Ag-for-Ti substitution in amorphous TiSi, averaged over sites
functional: PBEsol on r²SCAN geometries
remark: not checked against measurements; a learned potential made the glass; some hops differ from the host atom's; only 2 sites gave a value; sites were chosen for an easy hop of the host's atom
vacancy-assisted diffusion activation energy measured from the Ti self-diffusion value (difference of migration barriers, less the binding to the vacancy): -0.60 eV

Ru-for-Ti substitution in amorphous Ti<sub>38</sub>B<sub>25</sub>N<sub>37</sub>, averaged over sites
functional: DFT (r2SCAN)
remark: not checked against measurements; a learned potential made the glass; the electronic state varies in some hops; some hops differ from the host atom's; sites were chosen for an easy hop of the host's atom
vacancy-assisted diffusion activation energy measured from the Ti self-diffusion value (difference of migration barriers, less the binding to the vacancy): 0.80 eV